Crystal & Method & Remark & ΔH_298K of reaction [kJ mol⁻¹] \\
\hline
gas-phase reaction RhI3 → RhI2 + I & rev-vdW-DF2//PBE0-D3(BJ) & not checked against measurements; a ground state's spin is unsure & 205.9 \\